Computed values

the Cl_O defect in melt-quenched amorphous InGaZnO4 (quench rate: 270 K/ps) (nearest neighbors of the original O atom: Ga (1.87 Å), Zn (2.03 Å), Zn (2.05 Å), In (2.26 Å)) was studied in HSE (remark: a learned potential made the glass; not checked against measurements; one site in one model; one of its charges may have a lower form; includes a lasting rearrangement of the glass; in a larger cell the conduction band may take its electrons), where its transition level below conduction band (+1/-1) equals -0.33 eV.